Calculated properties

When a neutral F interstitial in Rb2TcF6 (P-3m1) (27-atom cell, from the pure elements) is calculated with r2SCAN+D3(BJ), the defect formation energy is -2.15 eV.
When a neutral vacancy on the iridium sublattice (V_Ir) (site 1 of 3) in tetragonal La2Ir4CuSi3 (P-4m2) (supercell size: 30 atoms, reference: pure elements) is calculated with r2SCAN, the defect formation energy is 2.82 eV.
We ran MS2 on a neutral niobium-on-tungsten antisite defect (Nb_W) in cubic ZrNbW4 (F-43m) (supercell size: 24 atoms, reference: pure elements) and found that its defect formation energy is 0.14 eV.
When a neutral S interstitial in Sc8C3NS3 (R-3m) (30-atom cell, from the pure elements) is calculated with r2SCAN+D3(BJ), the defect formation energy is -4.83 eV.
We ran r2SCAN on a neutral vacancy on the vanadium sublattice (v_V) (site 3 of 3) in tetragonal V3Ta2NbC6 (P4mm) (supercell size: 48 atoms, reference: pure elements) and found that its defect formation energy is 4.35 eV.
When neutral interstitial copper (Cu_i) in monoclinic Ge3BiGaTe6 (Cm) (supercell size: 33 atoms, reference: pure elements) is calculated with r2SCAN+rVV10, the defect formation energy is 0.57 eV.
We ran rVV10 on a neutral vacancy on the tellurium sublattice (V_Te) (next to 3 Zr) in trigonal Hf4ZrS8Te2 (P3m1) (supercell size: 45 atoms, reference: pure elements) and found that its defect formation energy is 2.01 eV.
We ran PBEsol on a neutral vacancy on the rubidium sublattice (V_Rb) in hexagonal RbLuO2 (P6_3/mmc) (supercell size: 32 atoms, reference: pure elements) and found that its defect formation energy is 2.64 eV.
We ran MACE-MPA-0 (machine-learned potential) on a neutral tin-on-magnesium antisite defect (Sn_Mg) (next to 7 Mg and 5 Sn) in orthorhombic Mg4Sn3 (Immm) (Mg-rich case, periodic cell with 35 atoms) and found that its defect formation energy is 0.44 eV.
When a neutral Sn-on-Te antisite (site 7 of 8) in Sn2BiSb3Te8 (Cm) (42-atom cell, from the pure elements) is calculated with LDA (remark: doubtful: it includes the strain energy of another functional's geometry), the defect formation energy is 1.34 eV.
When a neutral Zn-on-Au antisite in Ca2Au3Zn6 (P31m) (33-atom cell, from the pure elements) is calculated with HSE06 (remark: doubtful: it includes the strain energy of another functional's geometry), the defect formation energy is 0.86 eV.
We ran PBEsol on a neutral vacancy on the arsenic sublattice (V_As) in tetragonal KNa2AsS4 (I-42m) (supercell size: 32 atoms, reference: pure elements) and found that its defect formation energy is 4.27 eV.
We ran PBEsol on a neutral vacancy on the sulfur sublattice (V_S) (next to 2 Cd, 1 Hg and 1 Mg) in monoclinic Mg2Cd3HgS6 (Cm) (supercell size: 36 atoms, reference: pure elements) and found that its defect formation energy is 2.24 eV.
When a neutral As-on-Ga antisite (site 4 of 6) in In2Ga6P3As5 (P1) (32-atom cell, from the pure elements) is calculated with HSE06 (remark: doubtful: it includes the strain energy of another functional's geometry), the defect formation energy is 2.60 eV.
When a neutral vacancy on the aluminum sublattice (V_Al) in orthorhombic CsAlCl4 (Pnma) (supercell size: 24 atoms, reference: pure elements) is calculated with PBEsol (remark: doubtful: the cell, or its vacuum, may be too small for this result), the defect formation energy is 7.56 eV.
When a neutral Pb-on-Te antisite (next to 3 K, 1 Pb and 2 Zr) in K2PbZrTe4 (P2/m) (32-atom cell, from the pure elements) is calculated with rVV10 (remark: doubtful: it includes the strain energy of another functional's geometry), the defect formation energy is 2.64 eV.